Computed values

## AlMe2Cl adsorbed on Cu(100), with half a layer of Cl in fourfold hollows (c(2×2)), coverage 0.99 per nm², intact
r2SCAN+rVV10 results
minimum Al-Cl distance between adsorbate Al and surface Cl: 2.64 Å
largest adsorption-induced change in Al-Cl bond length: 0.026 Å